At the r2SCAN level, Ca<sub>2</sub>Mg<sub>3</sub>Pd<sub>2</sub> in C2/m (+2% biaxial strain parallel to (001)) shows a longest distance from Ca to its first shell of neighbours of 3.772 Å and a strain normal to the (001) plane of -1.915 %. According to HSE06, CaIn2O4 in Cmcm (+0.5% biaxial strain in the (100) plane) has a longest distance from Ca to its first shell of neighbours of 2.489 Å and a strain normal to the (100) plane of -0.270 %. According to r2SCAN, Ca<sub>3</sub>MgO<sub>4</sub> in Cmmm (-1.6% uniaxial strain parallel to [001]) has a longest distance from Ca to its first shell of neighbours of 2.399 Å and a mean transverse strain of 0.384 %. According to r2SCAN, Ca<sub>2</sub>La<sub>4</sub>CoNi<sub>3</sub> in Cm (-1% biaxial strain parallel to (001)) has a longest distance from Ca to its first shell of neighbours of 3.549 Å and a strain normal to the (001) plane of 1.237 %. At the r2SCAN level, BaCaN4 in C2 (-1% biaxial strain in the (001) plane) shows a longest distance from Ca to its first shell of neighbours of 2.832 Å and a strain normal to the (001) plane of 0.950 %. At the HSE06 level, Ca2MgN2 in C2/m (-1% biaxial strain in the (001) plane) shows a longest distance from Ca to its first shell of neighbours of 3.033 Å and a strain normal to the (001) plane of 0.693 %. At the PBEsol level, Ca<sub>5</sub>NbO<sub>6</sub> in C2/m (+1.2% uniaxial strain parallel to [100]) shows a longest distance from Ca to its first shell of neighbours of 2.457 Å and a mean transverse strain of -0.298 %. According to r2SCAN, BaCaZnBi2 in Cmc21 (+1% biaxial strain in the (001) plane) has a longest distance from Ca to its first shell of neighbours of 3.294 Å and a strain normal to the (001) plane of -0.614 %.